| formula | space group | case | functional | remark | result |
|---|---|---|---|---|---|
| GaAs (gallium arsenide) | F4̄3m | periodically ordered alloy containing 1 P_As per 8 As lattice sites, neutral Ga8As7P cell of symmetry F-43m, in tension along [111], other stresses relaxed | DFT-PBEsol | - | true stress in tension at 15% strain 13.1 GPa; true stress in tension at 15.9% strain 13.1 GPa; true stress in tension at 17.5% strain 13.0 GPa; true stress in tension at 20% strain 11.9 GPa |
| gas-phase dissociative ionization e⁻ + MoCl2(NCMe) → MoCl(NCMe)⁺ + Cl + 2 e⁻ | - | NCMe: acetonitrile | CCSD(T)//ωB97X-D3(BJ) | not checked against measurements; some of this molecule's thresholds have a large triples correction | thermodynamic threshold (T = 0 K) 11.08 eV |
| Ru (0001), bare | - | reaction MoCl5 → MoCl4* + Cl* at a full inhibitor layer of 3-hexyne (bound by hexyne → C6H9* + ½ H2; 3.2 per nm²), less one molecule per cell,, 1.57 nm² cell, gas at 10 Pa | transition-state theory on optB88-vdW//r²SCAN+rVV10 | not checked against measurements; an unconfirmed saddle; its electronic state is in doubt; with estimated vibrations | log10 of the site-normalised net rate (s⁻¹) at 250 °C, parallel reactions not considered 4.1; log10 of the site-normalised net rate (s⁻¹) at 400 °C, parallel reactions not considered 4.1; log10 of the site-normalised net rate (s⁻¹) at 550 °C, parallel reactions not considered 4.0 |
| amorphous mixed oxide of indium, gallium and zinc in the atomic proportions 1:2:1 | - | O atom (bonded to 3 In and 1 Zn; 3.88 Å from the defect) at an O vacancy (charge 0; the missing O was bonded to 1 In, 1 Ga and 1 Zn; nearest metals Ga at 1.6 Å, Zn at 1.8 Å, In at 2.0 Å, Zn at 3.4 Å and Ga at 3.5 Å) | LAK on r²SCAN geometries | such values missed their lab check; a learned potential made the glass | C_Q(¹⁷O) -2.30 MHz |
| CH₃C(CH₃)C(CH₃)CH₃ on the Ru/Si-terminated CsCl-type RuSi(110) surface | - | - | r²SCAN+rVV10//rev-vdW-DF2 | the same calculation in rev-vdW-DF2 missed its lab check | chemisorption or physisorption energy (negative if bound) -0.89 eV; formation energy w.r.t. CH₄(g) + H₂(g) 4.16 eV |
| gas-phase dissociation 1-C4H8 → CH3CH2CHCH + H | - | parent molecule: 1-butene | r²SCAN-D4//ωB97X-D3(BJ) | not checked against measurements | dissociation energy at 0 K 4.49 eV |
| the gas-phase ion-pair formation e⁻ + InMe(CF3) → In(CF3)⁺ + CH3⁻ + e⁻ | - | - | CCSD(T)//ωB97X-D3(BJ) | not checked against measurements | thermodynamic threshold (T = 0 K) 8.95 eV |
| HfO2/SiO2 on Si(001) (model 2) | - | O atom (bonded to 2 Si at 1.64 to 1.65 Å with an angle of 149°; 1.7 Å from the defect's centre; at the Si/SiO2 interface at the channel's upper face) at a Si dangling bond (backed by two Si and one O) (charge 0; spin moment 1 μB; 0.6 Å into the Si from the Si/SiO2 interface at the channel's upper face) in a stack | r²SCAN ΔSCF on HSE06 geometries | atoms' shifts narrowly missed their lab check; one small model of the interface; the mean of any spin-split line | O 1s binding energy shift with respect to the same atom without the defect -0.10 eV |